First-principles data

Crystal  Symmetry  System  Theory  net magnetization [Bohr magnetons per atom]
MnFeCo2Ni4  C2/m  -2.4% uniaxial strain along [001]  DFT-PBE  1.30